Calculated properties

Crystal & System & Method & Remark & Result \\
\hline
reaction Rh(C2H4)2(acac)* → Rh(C2H4)(acac)* + C2H4* on Rh(111) precovered with 7.6 CO per nm² & 1.57 nm² cell, acac: acetylacetonate & harmonic transition-state theory on r2SCAN+rVV10//rev-vdW-DF2 & the same calculation in rev-vdW-DF2 missed its lab check on clean surfaces' barriers; the barrier may be far too high, as the path may not begin at the reactant's lowest pose; a lower path may have been missed; no saddle was found on the path; the slab's lower magnetic state isn't used; may be too fast, as any rise to the separated fragments isn't counted & log10 of the forward rate coefficient in s⁻¹ at 200 °C 6.3; log10 of the forward rate coefficient in s⁻¹ at 300 °C 8.1; log10 of the forward rate coefficient in s⁻¹ at 400 °C 9.3 \\
the reaction CHCHCHCHCCH* + O* → CHCHCCHCCH* + OH* on Ir(100) & - & harmonic transition-state theory on rev-vdW-DF2 & this method missed its lab check on barriers & lg(kf/s⁻¹) at 200 °C, site-normalised, unit coverages 0.8; lg(kf/s⁻¹) at 300 °C, site-normalised, unit coverages 2.9; lg(kf/s⁻¹) at 400 °C, site-normalised, unit coverages 4.4; base-10 logarithm of the per-site reverse rate constant in s⁻¹ at 300 °C and unit coverages 1.3 \\